Computed values

hybrid DFT (HSE06) predicts that platinum zinc fluoride (PtZnF₄) in I4̄, tetragonal has a computed minimum direct energy gap of 2.890 eV.

hybrid DFT (HSE06) predicts that calcium zirconium oxide (Ca₄Zr₃O₁₀) in I4/mmm, tetragonal has a computed minimum direct energy gap of 5.157 eV.

rev-vdW-DF2 predicts that AlSCl in C2/m, monoclinic has a computed minimum direct energy gap of 3.807 eV.

SCAN+rVV10 gives CdZnSeTe in R3m, rhombohedral a computed minimum direct energy gap of 1.060 eV.

HSEsol gives AlB2P2As in I-4m2 (+1% biaxial strain in the (001) plane) a computed minimum direct energy gap of 1.384 eV.

M06-SX predicts that In2Ga2P3As in Cmm2 has a computed minimum direct energy gap of 1.571 eV.

GW (G0W0 from r²SCAN) gives Na₃SbTe₃ in R3m, rhombohedral a computed minimum direct energy gap of 1.599 eV.

TASK predicts that aluminum antimonide in F4̄3m, cubic (-1% [110] uniaxial strain) has a computed minimum direct energy gap of 2.917 eV. Experiment gives AlSb (F-43m) a smallest direct gap of 2.22 eV (single crystal, 300 K, p-type, electroreflectance).

DD-RSH-CAM predicts that tantalum iridium silicide (TaIrSi) in F4̄3m, cubic has a computed minimum direct energy gap of 1.944 eV.

hybrid DFT (HSE06) predicts that TiSi₂C₃ in P3m1, trigonal ((101̄0) in-plane biaxial strain of -0.5%) has a computed minimum direct energy gap of 2.075 eV.

HISS predicts that HgZn₃STe₃ in R3m, rhombohedral has a computed minimum direct energy gap of 0.869 eV.

hybrid DFT (HSE06) gives Ba₃In₂As₃P in C2, monoclinic (3 GPa) a computed minimum direct energy gap of 1.553 eV.

hybrid DFT (HSE06) gives lanthanum lutetium cobalt silicide (LaLuCo₂Si₂) in Imma, orthorhombic (+2.4% [100] uniaxial strain, lateral dimensions fixed) (remark: doubtful) a computed minimum direct energy gap of 0.520 eV.

HISS predicts that wurtzite gallium(III) arsenide in P6₃mc, hexagonal has a computed minimum direct energy gap of 1.776 eV. Experimentally, GaAs (cubic, F-43m) has a band gap of 1.4 eV (298 K).

hybrid DFT (HSE06) predicts that Sr₂SeH₂ in I4/mmm, tetragonal has a computed minimum direct energy gap of 3.240 eV.

DFT-LDA predicts that cubic BaZrO3 in Pm-3m (+2% uniaxial strain along [001]) has a computed minimum direct energy gap of 3.255 eV. As measured, unstrained BaZrO3 (cubic perovskite, Pm-3m) has a smallest direct gap of 5.3 eV (Γ-Γ).